First-principles data

## bare m-ZrO2(001) surface, surface Zr atom (bonded to 6 O; 0.9 Å below the adsorbate-free surface's top heavy atom) beside reacted SiMe3Cl (split into C3H9Si (on O) and Cl (on Zr)), adsorbate coverage of 0.93 per nm²
r2SCAN on r2SCAN+rVV10 geometries results
remark: the surface is metastable, as it has a lower form; other products may be lower
Bader charge of Zr (ground state): 2.64 e
Bader charge of Zr (with the core hole, counting its charge): 2.69 e